First-principles data

Calculations on orthorhombic Ga₇Zn₂Mg (Cmmm) with r2SCAN yield a NN Zn–Ga separation of 2.55 Å and a NN Mg–Ga separation of 2.80 Å.
With r2SCAN, we obtain for tetragonal SnIrRhSc (I4̄m2) a formation enthalpy of -0.85 eV per atom.
With r2SCAN, we obtain for hexagonal Ga₂Ti₃Zr₃Si (P6̄2m) a plasma energy ħω_p of 1.94 eV, a root-mean-square Fermi velocity of 1.79 ×10⁵ m/s, a ρλ of 24.9 ×10⁻¹⁶ Ω m², a ħω_p,min of 1.71 eV, a max. plasma freq. of 2.33 eV and a ρλ product along the best axis of 19.2 ×10⁻¹⁶ Ω m².
With r2SCAN+rVV10, we obtain for the 119Sn Mössbauer spectrum of Tl2Sc2SnSe6 (C2/m) a Sn Mössbauer shift δ (w.r.t. CaSnO₃ or SnO₂) of 1.38 mm/s, a Sn Mössbauer ΔE_Q of 0.25 mm/s, a Sn-site V_zz of -2.92 ×10²¹ V/m² and a tin electric field gradient (EFG) asymmetry parameter of 0.50.
Calculations on rhombohedral PtPd₆Ca₃B₂ (R3̄m) with r2SCAN yield a real relative permittivity (n² − k²) at 633 nm of -4.8 and an imaginary permittivity ε″ at 633 nm of 18.
With r2SCAN+rVV10 shifted to the HSE06 gap, we obtain for trigonal Rb₃HI₂ (P3̄m1) a refractive index perpendicular to the c axis at 589 nm of 1.72 and a RI at 589 nm (along c) of 1.74.
With r2SCAN, we obtain for orthorhombic SrBa₃Ge₂ (Ibam) an electron effective mass m* of 0.14 m0.
Calculations on rhombohedral Ag₆Pt (R3̄m) with r2SCAN yield an average interband ε₂ between 800 and 2500 nm of 25.
With r2SCAN, we obtain for orthorhombic PtRuMnTa (Pmmm) an average Bader charge of Ta of 1.41 e, an average Bader charge of Mn of 0.71 e, an average Bader charge of Ru of -0.72 e and an average Bader charge of Pt of -1.40 e.
Calculations on γ-LiIO₃ with r2SCAN yield a number of electrons in occupied 5p states per I atom of 2.3, a centre of gravity of the occupied I 5p states with respect to the top of the valence band of -4.64 eV, a number of electrons in occupied 2p states per O atom of 5.0 and a centre of gravity of the occupied O 2p states with respect to the top of the valence band of -1.90 eV.
Calculations on monoclinic Cu₂CeCsCl₈ (C2/m) with HSE06 yield a maximum magnitude of the atomic-sphere moment μ(Ce) of 0.99 μB and a maximum magnitude of the atomic-sphere moment μ(Cu) of 0.67 μB.
With HSE06, we obtain for Na2Ca3PaS6 (C2/m) a computed direct band gap of 2.19 eV.
Calculations on trigonal Mo₂PmCsO₈ (P3̄m1) with r2SCAN yield a splitting of the top two valence bands of 0.00 eV.
Calculations on RbK3S2 (P-4m2) with HSE06 yield a computed band gap E_g of 3.16 eV.
With r2SCAN, we obtain for rhombohedral SmLi₃S₃ (R3̄) an electron effective mass m* of 1.20 m0.
With r2SCAN+SOC, we obtain for monoclinic Eu₂CN₂Cl₂ (C2/m) a spin magnetization of 1.14 T.